Simulation summary

formula  case  theory  remark  C_Q(¹¹⁵In) [MHz]  η (EFG)
a-InGaZnO₄ (cooling rate 270 K/ps)  In atom (neighbours O at 2.07, 2.12, 2.16 and 2.28 Å; H at 1.92 Å; nearest metal Ga at 3.11 Å; 1.92 Å from the defect) at an O vacancy holding one H (charge +1; as H on metal; the missing O was bonded to 2 In and 2 Zn; nearest metals In at 1.9 Å, In at 2.4 Å, Zn at 2.8 Å, Zn at 2.8 Å and Zn at 3.0 Å)  LAK on r²SCAN geometries  such values missed their lab check, which had only other elements; a learned potential made the glass  244  0.38